wurtzite GaN (space group P6_3mc, no. 186), palladium atom occupying a gallium lattice site (PdGa), charge -1, spin 1, about Cs symmetry, nucleus: Ga with 4 N at 1.95 to 1.96 Å, 5.13 Å from the atom with the most spin | r2SCAN on HSE06 geometries | C_Q(⁶⁹Ga): 0.53 MHz | spin-up minus spin-down electron count in the atom's Voronoi cell: 0.003 electrons